Simulation summary

NaCl-type MgSe; RPA@PBEsol (remark: doubtful: it includes the strain energy of another functional's geometry); ΔE_f: -1.5 eV atom⁻¹ [observed: formation enthalpy -272.3 kJ/mol (rocksalt, 298 K)]